Simulation summary

1. bare m-HfO2(-111) with adsorbed SiCl4, molecularly adsorbed at 0.76 per nm²: r2SCAN+rVV10 (remark: at best metastable, as a reacted form is lower in r2SCAN+rVV10) shortest bond from adsorbate Cl to surface Hf 2.66 Å, shortest bond from adsorbate Si to surface O 1.68 Å, largest change in Si-Cl bond length on adsorption 0.191 Å